Computed values

r²SCAN predicts that a NiGe contact on BeTe(001) has an interface energy per unit area of 1.20 J/m².
r2SCAN+rVV10 with HSE06 band edges predicts that the ZnSnP<sub>2</sub>(100)/MgGeP<sub>2</sub>(001) interface (remark: not checked against measurements) has a band offset VBM(ZnSnP<sub>2</sub>) − VBM(MgGeP<sub>2</sub>) of 0.34 eV and a band offset CBM(ZnSnP<sub>2</sub>) − CBM(MgGeP<sub>2</sub>) of -0.03 eV.
r2SCAN+rVV10 with HSE06 band edges gives C2/m NbSb2(20-1) on P63/mmc LaSeF(10-10) (remark: this method failed a lab check: a barrier's change between two metals on one substrate) an E<sub>c</sub> − E<sub>F</sub> at the interface of 0.87 eV and an E<sub>F</sub> − E<sub>v</sub> at the interface of 1.58 eV.
r2SCAN+rVV10 with HSE06 band edges predicts that the CaZrO<sub>3</sub>(001)/Ba<sub>3</sub>V<sub>2</sub>O<sub>8</sub>(01-12) interface has a band offset VBM(CaZrO<sub>3</sub>) − VBM(Ba<sub>3</sub>V<sub>2</sub>O<sub>8</sub>) of 0.57 eV and a band offset CBM(CaZrO<sub>3</sub>) − CBM(Ba<sub>3</sub>V<sub>2</sub>O<sub>8</sub>) of 0.86 eV.
r2SCAN+rVV10 with HSE06 band edges gives Mo(110)/LaAlO<sub>3</sub>(10−10) an E<sub>c</sub> − E<sub>F</sub> at the interface of 1.58 eV.
r2SCAN+rVV10 gives WSi<sub>2</sub>(001)/TeO<sub>3</sub>(01-12) a minimum distance across the interface d<sub>min</sub> of 1.59 Å and an interfacial dipole of -3.44 eV.
a dielectric-dependent hybrid+SOC gives the LaAl<sub>x</sub>Lu<sub>1−x</sub>O<sub>3</sub> (x = 0.25)/PbSnO<sub>3</sub> heterojunction, strained to PbSnO<sub>3</sub> (001) (remark: this method failed a lab check: barrier for electrons) a band offset CBM(PbSnO<sub>3</sub>) − CBM(LaAl<sub>0.25</sub>Lu<sub>0.75</sub>O<sub>3</sub>) of -3.314 eV.
r2SCAN+rVV10 predicts that C2/c Bi2Ti4O11(201) on Cmcm DyCl3(001) has an ideal work of separation of 0.48 J/m², a minimum distance across the interface d<sub>min</sub> of 2.13 Å and an interfacial dipole of -0.39 eV.
r2SCAN+rVV10 gives Dy(10-10)/TlAlF<sub>4</sub>(001) (remark: this method failed a lab check: work of separation) an ideal work of separation of 1.59 J/m².
HSE gives La in place of Si at the interface of SiO2 on 4H-SiC(0001) (1.74×10¹⁴ per cm²) (remark: energies inside the oxide are probably several eV too high; an idealized interface; this method failed its lab check) a substitutional site energy on the Si site in the interior of 4H-SiC, relative to the main interface site of 5.26 eV, an energy difference between the Si-substitutional interface site and the main interface site (former minus latter) of 0.00 eV and an energy difference ΔE (Si site in the bulk-like region of SiO<sub>2</sub> minus main interfacial site) of 2.45 eV.
r2SCAN+rVV10 with HSE06 band edges predicts that Ti<sub>3</sub>SiC<sub>2</sub>(0001) on KNdS<sub>2</sub>(0001) (remark: this method failed a lab check: a barrier's change between two metals on one substrate; 4f levels left out) has an E<sub>c</sub> − E<sub>F</sub> at the interface of 2.77 eV and an E<sub>F</sub> − E<sub>v</sub> at the interface of 0.31 eV.
r2SCAN+rVV10 predicts that HfSe<sub>3</sub>(001)/CdZnTe<sub>2</sub>(100) [zincblende (110)] has an ideal work of separation of 0.24 J/m², a minimum distance across the interface d<sub>min</sub> of 3.78 Å and an interfacial dipole of -0.08 eV.